{"formula": "wurtzite-structure AlN containing 8.33 at.% calcium and 8.33 at.% titanium relative to total cations", "case": "(0001) film, εxx = εyy = 0%, single SQS cell (Al40Ca4Ti4N48), lowest unconstrained switching pathway found, 48 f.u. switched", "xc": "DFT-PBEsol", "remark": "not checked against measurements", "ferroelectric switching barrier [meV per formula unit]": 78.5}
{"formula": "polar Pca2₁ phase of Hf0.5Zr0.5O2 with 6.25 cat.% Gd and compensating vacancies on 1.56% of O sites", "case": "(001) film, εxx = εyy = +2%, single SQS cell (Hf15Zr15Gd2O63), lowest unconstrained switching pathway found, 32 f.u. switched", "xc": "r2SCAN+rVV10", "remark": "not checked against measurements; the path passes a structure below both polar states; may be too low; its saddle is one of uniform reversal", "ferroelectric switching barrier [meV per formula unit]": 13.1}
{"formula": "polar orthorhombic (Pca21) HfO2 with Sr on 6.25% of the cation sites and Nb on 12.5% of the cation sites", "case": "stress-free, one quasi-random Hf26Nb4Sr2O64 cell, uniform polarization reversal through the tetragonal structure", "xc": "DFT (LDA)", "remark": "not checked against measurements; the tetragonal structure is distorted", "ferroelectric switching barrier [meV per formula unit]": 49.1, "total energy change on polarization reversal with the dopant configuration frozen [meV per formula unit]": -17.7, "spontaneous polarisation along c, taken as half the switched charge [μC cm⁻²]": 54.5}
{"formula": "Pca21 Hf0.5Zr0.5O2 with S replacing 6.25% of the anions", "case": "stress-free, single Hf16Zr16O60S4 special quasirandom structure, lowest-barrier path found without constraints for polarization reversal in 32 formula units", "xc": "DFT (LDA)", "remark": "not checked against measurements; the path passes a structure below both polar states", "ferroelectric switching barrier [meV per formula unit]": 19.7}
{"formula": "wurtzite-structure Al0.75Sc0.25N containing 4.17 at.% zinc and 4.17 at.% zirconium relative to total cations", "case": "stress-free, single Al32Sc12Zr2Zn2N48 special quasirandom structure, lowest-barrier path found without constraints for polarization reversal in 48 formula units", "xc": "DFT-r2SCAN", "remark": "not checked against measurements", "ferroelectric switching barrier [meV per formula unit]": 65.9}
{"formula": "polar orthorhombic (Pca21) ZrO2 with Sn on 6.25% of the cation sites", "case": "(001) film at +2% biaxial strain, one quasi-random Zr30Sn2O64 cell, uniform polarization reversal with oxygen crossing the cation planes, through Pbcm", "xc": "DFT (LDA)", "remark": "not checked against measurements", "ferroelectric switching barrier [meV per formula unit]": 130.5, "total energy change on polarization reversal with the dopant configuration frozen [meV per formula unit]": 0.3, "spontaneous polarisation along c, taken as half the switched charge [μC cm⁻²]": 70.8}
{"formula": "wurtzite Al0.67Sc0.33N with Mg on 4.17% of the cation sites and Ti on 4.17% of the cation sites", "case": "stress-free, one quasi-random Al28Sc16Ti2Mg2N48 cell, uniform polarization reversal through the layered hexagonal structure", "xc": "DFT-PBEsol", "remark": "not checked against measurements", "ferroelectric switching barrier [meV per formula unit]": 30.7, "total energy change on polarization reversal with the dopant configuration frozen [meV per formula unit]": 7.0, "spontaneous polarisation along c, taken as half the switched charge [μC cm⁻²]": 103.8}
{"formula": "polar orthorhombic (Pca21) Hf0.5Zr0.5O2 with Y on 9.38% of the cation sites and V on 9.38% of the cation sites", "case": "stress-free, one quasi-random Hf13Zr13Y3V3O64 cell, uniform polarization reversal with the polar and spacer layers swapping roles", "xc": "DFT-r2SCAN", "remark": "not checked against measurements; the polar phase is strongly distorted", "ferroelectric switching barrier [meV per formula unit]": 28.1, "total energy change on polarization reversal with the dopant configuration frozen [meV per formula unit]": 13.8, "spontaneous polarisation along c, taken as half the switched charge [μC cm⁻²]": 34.8}
{"formula": "wurtzite-structure AlN containing 8.33 at.% lithium and 8.33 at.% vanadium relative to total cations", "case": "stress-free, single Al40Li4V4N48 special quasirandom structure, collective polarization reversal through the hexagonal-BN-like intermediate", "xc": "HSE06 on r2SCAN+rVV10 geometries", "remark": "not checked against measurements; a structure wasn't relaxed in its final electronic state; a structure has almost no gap, so the k-mesh may be too coarse", "ferroelectric switching barrier [meV per formula unit]": 86.9}
{"formula": "wurtzite-structure GaN containing 16.7 at.% calcium and 16.7 at.% hafnium relative to total cations", "case": "(0001) film, +2% biaxial strain, Ga32Ca8Hf8N48 SQS cell, homogeneous polarization switching via the h-BN-like structure", "xc": "DFT (LDA)", "remark": "not checked against measurements", "ferroelectric switching barrier [meV per formula unit]": 235.5, "total energy change on polarization reversal with the dopant configuration frozen [meV per formula unit]": -2.9, "spontaneous polarisation along c, taken as half the switched charge [μC cm⁻²]": 105.4}
{"formula": "polar orthorhombic (Pca21) Hf0.5Zr0.5O2 with N on 3.12% of the anion sites and compensating vacancies on 1.56% of the O sites", "case": "(111) film at -2% biaxial strain, one quasi-random Hf16Zr16O61N2 cell, uniform polarization reversal through the tetragonal structure", "xc": "r2SCAN+rVV10", "remark": "not checked against measurements; the tetragonal structure is distorted", "ferroelectric switching barrier [meV per formula unit]": 46.8, "total energy change on polarization reversal with the dopant configuration frozen [meV per formula unit]": 26.6, "spontaneous polarisation along c, taken as half the switched charge [μC cm⁻²]": 51.9, "projection of the spontaneous electric polarisation onto the film normal [μC cm⁻²]": 30.9}
{"formula": "wurtzite BeO containing 41.7 at.% magnesium relative to total cations", "case": "stress-free, single Be28Mg20O48 special quasirandom structure, collective polarization reversal through the hexagonal-BN-like intermediate", "xc": "DFT-r2SCAN", "remark": "not checked against measurements", "ferroelectric switching barrier [meV per formula unit]": 163.4, "total energy change on polarization reversal with the dopant configuration frozen [meV per formula unit]": 3.5}
{"formula": "wurtzite-structure GaN containing 8.33 at.% magnesium and 8.33 at.% zirconium relative to total cations", "case": "(0001) film, εxx = εyy = +2%, single SQS cell (Ga40Mg4Zr4N48), lowest unconstrained switching pathway found, 48 f.u. switched", "xc": "DFT (LDA)", "remark": "not checked against measurements", "ferroelectric switching barrier [meV per formula unit]": 93.3}
{"formula": "wurtzite-structure GaN containing 8.33 at.% lithium and 16.7 at.% hafnium relative to total cations", "case": "stress-free, single Ga36Hf8Li4N48 special quasirandom structure, lowest-barrier path found without constraints for polarization reversal in 48 formula units", "xc": "DFT-PBEsol", "remark": "not checked against measurements", "ferroelectric switching barrier [meV per formula unit]": 76.2}
{"formula": "polar Pca2₁ phase of Hf0.5Zr0.5O2 with 3.12 cat.% Ba and compensating vacancies on 1.56% of O sites", "case": "(111)-oriented film at -1% epitaxial strain, biaxial, one Zr16Hf15BaO63 special quasirandom structure, uniform switching through the Pbcm phase, oxygen ions passing through the cation planes", "xc": "DFT (LDA)", "remark": "not checked against measurements", "ferroelectric switching barrier [meV per formula unit]": 135.1, "total energy change on polarization reversal with the dopant configuration frozen [meV per formula unit]": -2.0, "spontaneous polarisation along c, taken as half the switched charge [μC cm⁻²]": 62.6}
{"formula": "Pca21 ZrO2 with S replacing 3.12% of the anions", "case": "polar–spacer layer exchange pathway, uniform ferroelectric switching in a Zr32O62S2 supercell at zero stress", "xc": "HSE06 on r2SCAN+rVV10 geometries", "remark": "not checked against measurements", "ferroelectric switching barrier [meV per formula unit]": 66.1}